At the DFT-HSE06 level, ordered Sr0.5Ca0.5O (I41/amd, No. 141) (under uniaxial strain of -3% in the [110] direction) shows a calculated band gap of 4.98 eV.
According to DFT (LDA), Rb2AgBi (Cmcm) has a calculated band gap of 0.55 eV.
According to B1WC, chalcopyrite AgAlSe2 (I-42d, No. 122) has a calculated band gap of 2.20 eV. When AgAlSe2 (I-42d) is measured, the band gap is 2.55 eV (chalcopyrite).
At the DFT-HSE06 level, Nb2O5 (Pmmn, No. 59) shows a calculated band gap of 3.75 eV. In the lab, Nb2O5 (phase not stated) shows a band gap of 3.4 eV (approximate).